Computed values

crystal & system & theory & remark & result \\
\hline
In-Zn-O in the amorphous phase (In:Zn at. ratio 5:1) & O atom (bonded to 4 In; 2.98 Å from the defect) at interstitial H (charge -1; as H on metal; nearest metals In at 1.8 Å, In at 2.1 Å, In at 2.8 Å, In at 3.1 Å and In at 3.2 Å) & HSE06 on r2SCAN geometries & such values missed their lab check; a learned potential made the glass; usually not the lowest form at this charge & C_Q(¹⁷O) 2.00 MHz \\
C14 Os$_2$Y & single-crystalline, specularity parameter p = 0, average over crystal orientations & r2SCAN + SOC + a Boltzmann size-effect model & not checked against measurements; its bulk resistivity comes from a calculation that missed its lab check; the phonons aren't converged; the lattice has imaginary phonons at 295 K in one or more functionals; the mean free path is too short for Boltzmann transport to be reliable & thin-film resistivity at 295 K and 5 nm thickness 147 μΩ·cm; thin-film resistivity at 295 K and 10 nm thickness 140 μΩ·cm; thin-film resistivity at 295 K and 20 nm thickness 137 μΩ·cm; thin-film resistivity at 295 K and 50 nm thickness 135 μΩ·cm \\